| Crystal | Space group | Case | Method | Calculated smallest direct gap [eV] |
|---|---|---|---|---|
| yttrium scandium aluminum nitride (YSc2Al2N5) | R3m, no. 160 | -0.75% biaxial strain in the (10-10) plane | r2SCAN meta-GGA | 1.524 |